First-principles data

| formula | symmetry | method | result |
|---|---|---|---|
| Mg₂ZnO₃ | No. 71 | r2SCAN+rVV10 | mass per unit volume 4.79 g cm⁻³; energy relative to competing phases 23 meV per atom; cohesive energy E_c 4.86 eV atom⁻¹ |
| Hf₂CuGa₃ | No. 8 | r2SCAN | mass per unit volume 10.65 g cm⁻³; energy relative to competing phases -4 meV per atom; cohesive energy E_c 4.68 eV atom⁻¹; density of states at the Fermi energy 0.33 per eV per atom |
| Li₃Rh₂Ga | No. 164 | r2SCAN | mass per unit volume 6.17 g cm⁻³; energy relative to competing phases 66 meV per atom; cohesive energy E_c 3.41 eV atom⁻¹; density of states at the Fermi energy 0.30 per eV per atom |
| InMo4O6 | P4/mbm | r2SCAN | mass per unit volume 7.35 g cm⁻³; energy relative to competing phases -2 meV per atom; cohesive energy E_c 5.55 eV atom⁻¹; density of states at the Fermi energy 0.36 per eV per atom |
| Bi₄GeS₇ | No. 164 | vdW-DF-cx | mass per unit volume 6.36 g cm⁻³; energy relative to competing phases 34 meV per atom |
| NaInS2 | R-3m | r2SCAN | mass per unit volume 4.01 g cm⁻³; energy relative to competing phases -72 meV per atom; cohesive energy E_c 3.45 eV atom⁻¹ |
| Ag₂HgSnSe₂S₂ | No. 1 | r2SCAN+rVV10 | mass per unit volume 6.17 g cm⁻³; energy relative to competing phases 25 meV per atom; cohesive energy E_c 3.04 eV atom⁻¹ |
| BiAl(BO₃)₂ | No. 148 | r2SCAN | mass per unit volume 5.76 g cm⁻³; energy relative to competing phases 3 meV per atom; cohesive energy E_c 6.01 eV atom⁻¹ |
| CsSmO₂ | No. 194 | r2SCAN | mass per unit volume 6.70 g cm⁻³; energy relative to competing phases -58 meV per atom |
| Sc₃NiC₄ | No. 71 | r2SCAN | mass per unit volume 4.52 g cm⁻³; energy relative to competing phases -11 meV per atom; cohesive energy E_c 6.44 eV atom⁻¹; density of states at the Fermi energy 0.21 per eV per atom |
| antiperovskite Ni₃CuN | - | r2SCAN | mass per unit volume 8.30 g cm⁻³; energy relative to competing phases -16 meV per atom; cohesive energy E_c 4.55 eV atom⁻¹; density of states at the Fermi energy 0.65 per eV per atom |
| Bi₂OS₂ | No. 129 | r2SCAN+D4 | mass per unit volume 7.60 g cm⁻³; energy relative to competing phases -7 meV per atom |